DFT results

Formula & System & Functional & Remark & Result \\
\hline
AlBrCl2* → AlCl2* + Br* on the Al-terminated D0₂₃ ZrAl3(110) surface & - & rev-vdW-DF2 & this method puts whole depositions too far uphill & ΔrE for separately adsorbed species -0.07 eV \\
surface reaction NH3_ads → NH2_ads + H_ads on Mo(321) with 1.2 × 10¹⁴ cm⁻² of preadsorbed C6H6 & surface cell area 1.67 nm² & rev-vdW-DF2 & not checked against measurements & ΔrE for separately adsorbed species -1.41 eV \\
a-SiO2 after densification & reaction Si-O + HCl → Si-Cl + H-O of one molecule with one Si-O bond, scission of a representative 1.62 Å bond, with 4 O around the attacked silicon and 2 Si subtending 139° at the leaving oxygen & r2SCAN on r2SCAN+rVV10 geometries & the same calculation in r2SCAN+rVV10 missed its lab check on reaction energies; the glass is a bond-switching model; the attacked bond doesn't fully break & net reaction energy E_rxn (reference: molecule in vacuum and empty glass matrix, negative values favorable) 2.20 eV \\
reaction MoH2(cyclo[CCHCHCHCH])(Cp)* → MoH2(Cp)* + cyclo[CCHCHCHCH]* on Mo/Si-terminated tetragonal MoSi2(110) & - & r2SCAN+rVV10//rev-vdW-DF2 & this method puts whole depositions too far uphill; an adsorbate's ring lies on the surface, and has nearly left its metal & ΔrE for separately adsorbed species 0.37 eV \\
bare (110) facet of InP & etch step (*P)2(*PH)InBr → the surface without it + InBr(g) (InBr leaving; once the site has reacted with 1 HBr), 1.47 nm² surface cell & ωB97M-V//r2SCAN+rVV10 & not checked against measurements & ΔE_rxn including desorption of the products 3.12 eV \\
the reaction O2* → 2 O* on Ru(10-15) precovered with 1.2 dmpd per nm² & 1.69 nm² cell, dmpd: 2,4-dimethylpentadienyl & RPBE//rev-vdW-DF2 & not checked against measurements; an adsorbed state may be short-lived; it may split as it lands & ΔrE for separately adsorbed species -3.40 eV \\
OH-covered bixbyite In2O3(111), bridging OH site density 3.4 per nm² & reaction OH* + AcOH → OAc* + H2O (surface group's replacement), 1.78 nm² surface cell & rev-vdW-DF2//r2SCAN+rVV10 & not checked against measurements; the product isn't quite the equation's & E(separated products) − E(separated reactants) -0.67 eV; pre-desorption reaction energy, from separated reactants to adsorbed products -1.27 eV; E_des (product) 0.60 eV \\
Co(0001) with 1.2×10¹⁴ cm⁻² F adsorbed on the terrace & etch step *CoF + *F → CoF2(g) (the Co is an adatom, and takes F from the terrace), 0.84 nm² surface cell & rev-vdW-DF2//r2SCAN+rVV10 & not checked against measurements; the initial surface has a lower form; the product is barely a minimum & ΔE to the adsorbed final state, prior to desorption 0.37 eV \\
reaction H2* → 2 H* on Si-terminated tetragonal WSi2(112) precovered with 4.8 CH per nm² & surface cell area 1.24 nm² & r2SCAN+rVV10//rev-vdW-DF2 & not checked against measurements; the surface itself rearranges & ΔrE for separately adsorbed species -1.53 eV \\
NiSi(010) surface step SiH2C(CH3)(NCH3)2(ad) → SiHC(CH3)(NCH3)2(ad) + H(ad) (Ni/Si-terminated, cell edges b < a < c) & - & optB88-vdW//rev-vdW-DF2 & not checked against measurements & ΔrE for separately adsorbed species -0.04 eV \\
otherwise clean Ge(001)-(2×1) surface & reaction SiH2Cl* → SiHCl* + H* (decomposition of an adsorbed fragment; the group's H moves to a surface Ge atom that is three or more bonds from its site, and its Si atom bonds to a surface Ge atom that is two bonds from its site) at the two atoms of one dimer (Ge-SiH2Cl and Ge-Cl), 2.56 nm² surface cell & r2SCAN+rVV10 & not checked against measurements; the reference surface relaxed to a lower form & ΔEr (product at best site found) -0.22 eV \\
reaction Ni(Me-amd)2* → Ni(CH3NC(CH3)NCH2)(Me-amd)* + H* on Ni(111) & Me-amd: N,N'-dimethylacetamidinate & optB88-vdW//rev-vdW-DF2 & this method puts whole depositions too far uphill & ΔrE for separately adsorbed species -0.14 eV \\
the reaction Al(CH3)Cl* → AlCl* + CH3* on Al-terminated NiAl(100) & - & RPBE//rev-vdW-DF2 & this method puts whole depositions too far uphill & ΔrE for separately adsorbed species -0.60 eV \\
the reaction Ni(tmeda)Cl2* + AlI2* → Ni(tmeda)Cl* + AlClI2* on Al-terminated Ni2Al3(10-11) & tmeda: tetramethylethylenediamine & optB88-vdW//rev-vdW-DF2 & this method puts whole depositions too far uphill & ΔrE for separately adsorbed species -0.68 eV \\
a-TiO2 & reaction Ti-O + HCl → Ti-Cl + H-O of one molecule with one Ti-O bond, single reaction site picked for a low TS: breaking bond 1.92 Å, first shell of attacked Ti 5 O, first shell of leaving O 3 Ti, angles to the bond at leaving atom 101° and 131° & rev-vdW-DF2 on r2SCAN+rVV10 geometries & the same calculation in r2SCAN+rVV10 missed its lab check on reaction energies; a learned potential made the glass; other bonds change too; the search is unsure in glasses with a metal; the attacked bond doesn't fully break & net reaction energy E_rxn (reference: molecule in vacuum and empty glass matrix, negative values favorable) 0.16 eV \\
surface reaction SiFI* → SiF* + I* over ZrSi2(021), Si-terminated, axes c < a < b & - & optB88-vdW//rev-vdW-DF2 & not checked against measurements & ΔrE for separately adsorbed species -0.86 eV \\
Si(110), with one H on each top Si atom & etch step F2(g) → F (on a further H) + F (on a further Si), with the surface's Si-H parted, which frees HF (the first reaction of F2 near the Si-H end group's bond of (*Si)(*SiH)2SiH), 1.25 nm² cell & HSE06-D3(BJ)//r2SCAN+rVV10 & not checked against measurements & energy change on forming the product from the separated reactants -6.91 eV \\
the reaction CH3CH2I* → CH3CHI* + H* on Pt(111) & - & RPBE//rev-vdW-DF2 & not checked against measurements & ΔrE for separately adsorbed species 0.06 eV \\
a-GeSe & reaction Ge-Se + HF → Ge-F + H-Se of one molecule with one Ge-Se bond, a 2.37 Å bond chosen as representative, in a 107° Ge–Se–Ge bridge, with 2 Se and 2 Ge on the attacked Ge and 2 Ge on the leaving Se & PBE0-D3(BJ) on r2SCAN+rVV10 geometries & the same calculation in r2SCAN+rVV10 missed its lab check on reaction energies; a learned potential made the glass & net reaction energy E_rxn (reference: molecule in vacuum and empty glass matrix, negative values favorable) 0.63 eV \\
amorphous AlN & reaction Al-N + H2S → Al-SH + H-N of one molecule with one Al-N bond, at one 1.81 Å bond picked for a low transition state and for a low product, with the attacked Al bonded to 4 N, and the leaving N to 4 Al at angles of 86°, 109° and 126° to the bond & r2SCAN on r2SCAN+rVV10 geometries & the same calculation in r2SCAN+rVV10 missed its lab check on reaction energies; a learned potential made the glass; other bonds change too; the search is unsure in glasses with a metal; the attacked bond doesn't fully break & net reaction energy E_rxn (reference: molecule in vacuum and empty glass matrix, negative values favorable) 0.68 eV \\
a-HfSiO4 & reaction Si-O + HCl → Si-Cl + H-O of one molecule with one Si-O bond, one site picked for a low-lying product, d(Si–O) = 1.6 Å, ∠Si–O–Si = 130°, attacked Si bound to 4 O, leaving O to 2 Si & r2SCAN on r2SCAN+rVV10 geometries & the same calculation in r2SCAN+rVV10 missed its lab check on reaction energies; a learned potential made the glass; the search is unsure in glasses with a metal; the molecule splits at another bond first; the attacked bond doesn't fully break & net reaction energy E_rxn (reference: molecule in vacuum and empty glass matrix, negative values favorable) -0.30 eV \\
Si0.5Ge0.5(100)-(2×1):Cl (one Cl per dimer atom) & etch step (*Si)GeCl3 + *Si-Cl → *Si-*Si + GeCl4(g), where the two that stay were already bonded before the step (GeCl4 leaving, with a neighbour's Cl; once the site has reacted with 2 HCl), scission of the 2.45 Å bond at the Ge with starting bonds Ge-Cl 2.15, 2.16, 2.16 Å and Ge-Si 2.45 Å, in-plane cell area 1.22 nm² & HSE06-D3(BJ)//r2SCAN+rVV10 with a ωB97M-V cluster correction & not checked against measurements; includes the strain of a crowded layer; may include the relief of strain in an etched pit; one random arrangement of the alloy & reaction energy, products adsorbed (before desorption) 1.37 eV \\
the reaction TiCl2* + H* → TiCl* + HCl* on Si/Ti-terminated Ti5Si3(0001) & - & optB88-vdW//rev-vdW-DF2 & this method puts whole depositions too far uphill; the program warned about an electronic state & ΔrE for separately adsorbed species 3.21 eV \\
amorphous WO3 & reaction W-O + HBr → W-Br + H-O of one molecule with one W-O bond, at one 1.69 Å bond picked as typical, with the attacked W bonded to 5 O, and the leaving O to 1 W & r2SCAN on r2SCAN+rVV10 geometries & the same calculation in r2SCAN+rVV10 missed its lab check on reaction energies; a learned potential made the glass; its cells are open ones, with large voids; the search is unsure in glasses with a metal; the attacked bond doesn't fully break & net reaction energy E_rxn (reference: molecule in vacuum and empty glass matrix, negative values favorable) 0.09 eV \\